First-principles data

r2SCAN meta-GGA predicts that Ga2Cu2PtPdTi2 (space group P-4m2, no. 115) has a second-order elastic constant C11 of 255 GPa, a second-order elastic constant C12 of 84.5 GPa, a second-order elastic constant C13 of 170 GPa, a second-order elastic constant C33 of 171 GPa, a second-order elastic constant C44 of 85.1 GPa and a second-order elastic constant C66 of 0.6 GPa.
r2SCAN meta-GGA predicts that RhCu8 (space group I4/mmm) has a second-order elastic constant C11 of 282 GPa, a second-order elastic constant C12 of 90.6 GPa, a second-order elastic constant C13 of 153 GPa, a second-order elastic constant C33 of 213 GPa, a second-order elastic constant C44 of 86.5 GPa and a second-order elastic constant C66 of 23.7 GPa.
r2SCAN meta-GGA predicts that FeB2 (space group P63/mmc) has a second-order elastic constant C11 of 426 GPa, a second-order elastic constant C12 of 199 GPa, a second-order elastic constant C13 of 92.8 GPa, a second-order elastic constant C33 of 786 GPa and a second-order elastic constant C44 of 253 GPa.
r2SCAN meta-GGA predicts that CrNi3As4 (space group P2/m) has a second-order elastic constant C11 of 198 GPa, a second-order elastic constant C12 of 91.1 GPa, a second-order elastic constant C13 of 99.1 GPa, a second-order elastic constant C22 of 193 GPa, a second-order elastic constant C23 of 99.2 GPa and a second-order elastic constant C33 of 193 GPa.
r²SCAN+U predicts that Co3O5F (space group Pmn21) has a second-order elastic constant C44 of 180 GPa, a second-order elastic constant C55 of 104 GPa and a second-order elastic constant C66 of 118 GPa.
r²SCAN+U predicts that RuCoAgF6 (space group P-31c, no. 163) has a second-order elastic constant C11 of 94.9 GPa, a second-order elastic constant C12 of 62.2 GPa, a second-order elastic constant C13 of 46.9 GPa, a second-order elastic constant C33 of 50.2 GPa, a second-order elastic constant C44 of 16.5 GPa and a second-order elastic constant C15 of 3.1 GPa.
r2SCAN meta-GGA predicts that Rh3ZrSc2Ge3 (space group Amm2, no. 38) has a second-order elastic constant C44 of 79.8 GPa, a second-order elastic constant C55 of 82.9 GPa and a second-order elastic constant C66 of 87.8 GPa.
r2SCAN meta-GGA predicts that Ba4Sr3Ca4 (space group C2/m) has a second-order elastic constant C46 of 4.6 GPa.
r2SCAN meta-GGA gives Zn5AgSc6 (space group Cmmm, no. 65) a second-order elastic constant C11 of 161 GPa, a second-order elastic constant C12 of 23.0 GPa, a second-order elastic constant C13 of 65.9 GPa, a second-order elastic constant C22 of 161 GPa, a second-order elastic constant C23 of 65.3 GPa and a second-order elastic constant C33 of 118 GPa.
r2SCAN meta-GGA predicts that Ca2LaTaN4 (space group Pmn21) has a second-order elastic constant C11 of 154 GPa, a second-order elastic constant C12 of 104 GPa, a second-order elastic constant C13 of 87.6 GPa, a second-order elastic constant C22 of 144 GPa, a second-order elastic constant C23 of 80.2 GPa and a second-order elastic constant C33 of 83.4 GPa.
r2SCAN meta-GGA gives CsAuSe2O8 (space group C2/m, no. 12) a second-order elastic constant C46 of 5.7 GPa.
r²SCAN+rVV10 predicts that AlInZnTe3Se (space group P1, no. 1) has a second-order elastic constant C45 of -0.1 GPa, a second-order elastic constant C46 of -0.2 GPa and a second-order elastic constant C56 of 0.2 GPa.
r2SCAN meta-GGA gives Cu3Ni2Ca (space group P6/mmm, no. 191) a second-order elastic constant C11 of 176 GPa, a second-order elastic constant C12 of 81.9 GPa, a second-order elastic constant C13 of 84.9 GPa, a second-order elastic constant C33 of 241 GPa and a second-order elastic constant C44 of 63.3 GPa.
r2SCAN meta-GGA gives CuSrF6 (space group P-1, no. 2) a second-order elastic constant C24 of 10.9 GPa, a second-order elastic constant C25 of -5.0 GPa, a second-order elastic constant C26 of -4.7 GPa, a second-order elastic constant C34 of 17.5 GPa, a second-order elastic constant C35 of -12.0 GPa and a second-order elastic constant C36 of -1.7 GPa.
r²SCAN+rVV10 predicts that ZnPSeS2 (space group C2/m, no. 12) has a second-order elastic constant C11 of 114 GPa, a second-order elastic constant C12 of 33.8 GPa, a second-order elastic constant C13 of 6.8 GPa, a second-order elastic constant C22 of 130 GPa, a second-order elastic constant C23 of 4.5 GPa and a second-order elastic constant C33 of 33.6 GPa.
r2SCAN meta-GGA gives Ag2Nb4O11 (space group Cc) a second-order elastic constant C44 of 41.6 GPa, a second-order elastic constant C55 of 36.9 GPa, a second-order elastic constant C66 of 16.2 GPa, a second-order elastic constant C15 of -10.4 GPa, a second-order elastic constant C25 of -10.4 GPa and a second-order elastic constant C35 of -18.0 GPa.
r²SCAN+rVV10 gives CuPrSrSe3 (space group Pnma, no. 62) a second-order elastic constant C44 of 35.2 GPa, a second-order elastic constant C55 of 21.3 GPa and a second-order elastic constant C66 of 29.0 GPa.
r2SCAN meta-GGA gives Sn3InSr4 (space group Pmm2, no. 25) a second-order elastic constant C44 of 17.2 GPa, a second-order elastic constant C55 of 23.7 GPa and a second-order elastic constant C66 of 32.4 GPa.
r2SCAN meta-GGA gives Zr2S (space group P63/mmc, no. 194) a second-order elastic constant C11 of 188 GPa, a second-order elastic constant C12 of 85.7 GPa, a second-order elastic constant C13 of 79.1 GPa, a second-order elastic constant C33 of 271 GPa and a second-order elastic constant C44 of 80.4 GPa.
r²SCAN+U predicts that MgMn4Si8O22 (space group P1) has a second-order elastic constant C11 of 185 GPa, a second-order elastic constant C12 of 49.8 GPa, a second-order elastic constant C13 of 38.1 GPa, a second-order elastic constant C22 of 121 GPa, a second-order elastic constant C23 of 32.8 GPa and a second-order elastic constant C33 of 167 GPa.
r2SCAN meta-GGA gives VScN2 (space group P63/mmc, no. 194) a second-order elastic constant C11 of 527 GPa, a second-order elastic constant C12 of 151 GPa, a second-order elastic constant C13 of 118 GPa, a second-order elastic constant C33 of 628 GPa and a second-order elastic constant C44 of 186 GPa.
r²SCAN+U gives MnAl2O4 (space group Imma) a second-order elastic constant C44 of 133 GPa, a second-order elastic constant C55 of 116 GPa and a second-order elastic constant C66 of 75.6 GPa.
r²SCAN+U gives CrGaF4 (space group C2/c, no. 15) a second-order elastic constant C44 of 53.2 GPa, a second-order elastic constant C55 of 25.7 GPa, a second-order elastic constant C66 of 28.1 GPa, a second-order elastic constant C15 of 9.5 GPa, a second-order elastic constant C25 of -3.0 GPa and a second-order elastic constant C35 of -12.6 GPa.
r²SCAN+rVV10 gives schmitterite (UTeO5) a second-order elastic constant C11 of 49.7 GPa, a second-order elastic constant C12 of 17.0 GPa, a second-order elastic constant C13 of 15.3 GPa, a second-order elastic constant C22 of 68.0 GPa, a second-order elastic constant C23 of 54.9 GPa and a second-order elastic constant C33 of 181 GPa.